We ran LDA on Fr2RbH3 (space group I4/mmm) and found that its computed smallest direct gap is 1.787 eV.

We ran PBEsol on AlIr2Sn2 (space group #164) and found that its formation energy is -0.4 eV per atom.

We ran HSE06 on Ba2FeLaO6 (space group #225) (fixed Ba2ScFeO6 cell) (remark: doubtful: two programs disagree under PBEsol) and found that its computed band gap is 2.5 eV.

We ran optPBE-vdW on TiHfMoSi6 (space group P2) and found that its density of states within about 0.2 eV of the Fermi level is 0.276 states/eV per atom.

We ran M06-SX on ordered BeSn0.5Si0.5P2 (space group #82) (under biaxial strain of +1% in the (001) plane) and found that its computed smallest direct gap is 1.925 eV.

When MoTa5 (space group #164) is calculated with HSEsol+SOC, the density of states within about 0.2 eV of the Fermi level is 0.800 states/eV per atom.

We ran ωB97X on rubidium cadmium chloride (RbCdCl3) (space group #194) (under biaxial strain of +0.75% in the (10-10) plane) and found that its computed smallest direct gap is 9.646 eV.

When AlAu5 (space group #123) (fixed Pt5Al cell) is calculated with LAK, the density of states within about 0.2 eV of the Fermi level is 0.249 states/eV per atom.

We ran PBEsol on AcKSe2 (space group #166) (under biaxial strain of -2% in the (0001) plane) and found that its volume is 33 Å³ per atom.

We ran LDA on WNi3Zn2 (space group P4/mmm) and found that its density of states within about 0.2 eV of the Fermi level is 0.530 states/eV per atom.

We ran PBEsol+D3(BJ) on Bi2Mg2Sr (space group #139) and found that its reflectance at 589 nm is 50.15 %, its refractive index at 589 nm is 4.783, its extinction coefficient at 589 nm is 2.221, its refractive index at 193 nm is 0.632 and its extinction coefficient at 193 nm is 2.031.

We ran TM on GaHf4Pb (space group #97) and found that its density of states within about 0.2 eV of the Fermi level is 0.603 states/eV per atom.